Q: What does GGA-PBEsol give for orthorhombic BaCu3O4 (Cmmm) ((010) biaxial strain, ε = +1%) (remark: without LO-TO splitting)?
A: The maximum zone-center phonon frequency (no LO-TO splitting) is 543 cm-1.

Q: What does r²SCAN give for trigonal Ga2AlNP2 (P3m1) ((0001) biaxial strain, ε = +2%) (remark: without LO-TO splitting)?
A: The maximum zone-center phonon frequency (no LO-TO splitting) is 695 cm-1.

Task: estimate the r²SCAN result for orthorhombic BaSrCaF6 (Imm2) (remark: without LO-TO splitting).
Answer: maximum zone-center phonon frequency (no LO-TO splitting) 349 cm-1

Task: estimate the LDA result for 1T-ZrTe2 (P-3m1) (+1% uniaxial strain along [11-20]) (remark: without LO-TO splitting).
Answer: maximum zone-center phonon frequency (no LO-TO splitting) 222 cm-1

Q: What does r²SCAN give for tetragonal AgHg2BSe4 (I-4) (remark: without LO-TO splitting)?
A: The maximum zone-center phonon frequency (no LO-TO splitting) is 531 cm-1.

Q: What does r²SCAN+D3(BJ) give for orthorhombic MgZn4SeTe4 (Imm2) (remark: without LO-TO splitting)?
A: The maximum zone-center phonon frequency (no LO-TO splitting) is 311 cm-1.

Q: What does GGA-PBEsol give for L21 Co2FeSi (uniaxial ε_[001] = -3.6%, ε_⊥ = 0) (remark: without LO-TO splitting)?
A: The maximum zone-center phonon frequency (no LO-TO splitting) is 356 cm-1.

Task: estimate the PET-MAD-S 1.6 (machine-learned potential) result for rhombohedral Li4ZnAs2 (R-3m) (remark: without LO-TO splitting).
Answer: maximum zone-center phonon frequency (no LO-TO splitting) 373 cm-1

Q: What does r²SCAN give for K4ZnSb2 (R-3m) (remark: without LO-TO splitting)?
A: The maximum zone-center phonon frequency (no LO-TO splitting) is 285 cm-1.

Task: estimate the GGA-PBEsol result for Zr8Pt2AgAu (I4/mmm) (-2.4% biaxial strain in the (100) plane) (remark: without LO-TO splitting).
Answer: maximum zone-center phonon frequency (no LO-TO splitting) 237 cm-1

Q: What does MACE-MPA-0+D3(BJ) (machine-learned potential) give for PbSbNO2 (Ima2) (remark: without LO-TO splitting)?
A: The maximum zone-center phonon frequency (no LO-TO splitting) is 754 cm-1.

Q: What does r²SCAN+D3(BJ) give for tetragonal Cs2GeCl5I (I4mm) ((110) biaxial strain, ε = +1.5%) (remark: without LO-TO splitting)?
A: The maximum zone-center phonon frequency (no LO-TO splitting) is 298 cm-1.

Q: What does MACE-MPA-0 (machine-learned potential) give for tetragonal ScIrPdIn (I-4m2) (remark: without LO-TO splitting)?
A: The maximum zone-center phonon frequency (no LO-TO splitting) is 210 cm-1.

Q: What does r²SCAN give for MoNi3 (P63/mmc) (remark: without LO-TO splitting)?
A: The maximum zone-center phonon frequency (no LO-TO splitting) is 271 cm-1.

Task: estimate the rigid-ion Morse (force field) result for monoclinic Cu2ZnSnO4 (C2/m) (remark: without LO-TO splitting).
Answer: maximum zone-center phonon frequency (no LO-TO splitting) 851 cm-1

Q: What does GGA-PBEsol give for Nb3Co2Cu (P-3m1) (remark: without LO-TO splitting)?
A: The maximum zone-center phonon frequency (no LO-TO splitting) is 259 cm-1.